Simulation summary

Formula, Space group, Theory, Formation energy [eV/atom]
Rh4SrP3, #123, SOGGA, -0.94